Compound & System & Theory & Result \\
\hline
bixbyite In2O3 & substitutional Rh on the In site (Rh_In), at the 8a Wyckoff position with 6 O nearest neighbours, average distance 2.18 Å & DD-RSH-CAM & ZPL position for hole capture by a center of charge 0 1.99 eV; relaxation energy for hole capture in charge state 0 0.73 eV; mean phonon energy of the q → q + 1 hole-capture transition with q = 0 66 meV; Huang–Rhys factor S (lower bound, hole capture, q = 0) 11.0; classical barrier for nonradiative hole capture in charge state 0 0.55 eV; peak photon energy emitted if hole capture by the 0 charge state is radiative 1.26 eV \\
gaseous WF5(SH) & name: pentafluoro(sulfanyl)tungsten & ωB97X-D3(BJ) & largest angle subtended at W by F and S 177 degrees \\